Calculated properties

formula  system  method  remark  result
clean Mo(110)  inhibitor layer of diethyl sulfide (bound by Et2S → C2H5S* + C2H5*), 1.54 nm² cell, 0.7 molecules per nm²  r2SCAN+rVV10  -  θ_vdW 0.24; D_max of the openings in the layer 8.1 Å; mean z_top of the molecules above the surface 5.1 Å
gaseous GaMe(Me-amd)⁻  singlet, anion of: (N,N'-dimethylacetamidinato)(methyl)gallium  ωB97X-D3(BJ)  -  central atom–ligand distance d(Ga–C) 2.083 Å; central atom–ligand distance d(Ga–N) 2.215 Å; narrowest C–Ga–N angle 94 °; largest ∠C–Ga–N 95 °; N–Ga–N interatomic angle 60 °
gas-phase cleavage of the parent ion TaF4Cl⁺ into the fragment ion TaF3Cl⁺ and atomic F  -  ωB97M-V//ωB97X-D3(BJ)  not checked against measurements  dissociation energy at 0 K 2.07 eV
AlCl2(ads) → AlCl(ads) + Cl(ads) on Al3Sc(111) with mixed Al/Sc termination  -  optB88-vdW//rev-vdW-DF2  this method puts whole depositions too far uphill  reaction energy with each species adsorbed separately -0.04 eV
nitrogen-on-oxygen substitutional defect in amorphous indium-gallium-zinc oxide (In:Ga:Zn molar ratio of 3:2:1)  at an O site originally bonded to Ga at 1.89 Å, Zn at 1.94 Å, In at 2.18 Å, In at 2.49 Å  HSE06  a learned potential made the glass; not checked against measurements, and a related check on crystals missed; the RPA puts such levels lower in energy; one site in one model  charge-state transition level (+1/−1) under the CBM 0.95 eV
MeNH2 adsorbed on α-cristobalite SiO2(101) with 2.4 OSiMe3 and 2.4 OH per nm²  coverage 0.61 per nm², intact  r2SCAN+rVV10  distant slab atoms move, so it may depend on the cell's size; one of several forms of this termination  length of the shortest O-H···N H-bond, measured from the surface H atom to the acceptor 1.62 Å; largest Δr(N–H) upon adsorption 0.005 Å; largest Δr(C–N) upon adsorption 0.004 Å; largest Δr(C–H) upon adsorption -0.002 Å
RuAl(110) (clean surface)  F atom (bonded to B, and to Ru of the surface; one of 2 alike) of intact adsorbed BF3, coverage 1.00 per nm²  PBEsol ΔSCF on r2SCAN+rVV10 geometries  not checked against measurements  F 1s core-electron binding energy shift (ΔCEBE) relative to F bound to B in an isolated BF3 molecule once the adsorbate-free substrate's work function is added -4.20 eV
bare Cu(111) versus amorphous SiO2 with 4.1 Si-CH3 per nm²  initial uptake of methoxo(methyl)bis(methylcyclopentadienyl)hafnium with no inhibitor, precursor at 10 Pa  transition-state theory on optB88-vdW//r2SCAN+rVV10 (no better than guessing on published processes)  r2SCAN+rVV10 missed its lab check on sticking probabilities; first steps on ideal surfaces, not a film's selectivity; one patch of a glass that a learned potential made; the limits are for a further step that takes 1 s or no time; the slab may have a lower form; this approach missed its lab check on selectivity; uptake on Cu(111) may be too high; uptake on methylated SiO2 may be too low  lower limit of log10 of the uptake rate on Cu(111) over that on methylated SiO2 (150 °C) 12.1; lower limit of log10 of the uptake rate on Cu(111) over that on methylated SiO2 (250 °C) 9.9; lower limit of log10 of the uptake rate on Cu(111) over that on methylated SiO2 (350 °C) 8.4; upper limit of log10 of the uptake rate on Cu(111) over that on methylated SiO2 (150 °C) 20.3; upper limit of log10 of the uptake rate on Cu(111) over that on methylated SiO2 (250 °C) 16.5; upper limit of log10 of the uptake rate on Cu(111) over that on methylated SiO2 (350 °C) 14.0